First-principles data

Within r²SCAN ΔSCF on r²SCAN+rVV10 geometries, an O atom (in C2H8GaHfO3; bonded to H, Hf and Ga) of the adsorbed product of the step Hf-O-H* + GaMe3 → Hf-O-GaMe2* + CH4 (earlier: HfCl4 binds at O-H and loses Cl as HCl, then H2O replaces the grafted group's Cl with OH, releasing HCl (three times)) on α-cristobalite SiO2(101) with 4.9 single silanols per nm² (coverage 0.61 per nm²) (remark: its lab check passed, but had no case like this; the product may have lower forms) is found to have a core-level O 1s binding energy (from the vacuum level of the adsorbate-free surface, calibrated to one measured line) of 538.27 eV, a core-level O 1s binding-energy shift (relative to the substrate's own line) of 0.29 eV, an initial-state part of the O 1s shift (relative to the substrate's own line) of 0.30 eV and a final-state (screening) part of the O 1s shift (relative to the substrate's own line) of -0.01 eV.